DFT results

rutile (TiO2), nearest-neighbor H(i)–H(i) pair, charge +1, spin 1/2, about C1 symmetry, nucleus: Ti with 6 O at 1.87 to 2.03 Å, 2.87 Å from the atom with the most spin; DD-PBE0 on HSE06 geometries (remark: not checked against measurements; this charge is never the stable one); ⁴⁷Ti QCC: 18.0 MHz